formula; system; method; remark; removal energy (at the easiest site found, with any ligands taken from the surface) [eV]
Ge(100)-(2×1):Cl (one Cl per dimer atom) with 3.1 O per nm² adsorbed; removal of one surface atom as GeCl(g), 1.28 nm² cell; HSE06//r2SCAN+rVV10; "not checked against measurements; a rebuilt layer, which a real surface needn't reach; an upper bound"; 3.76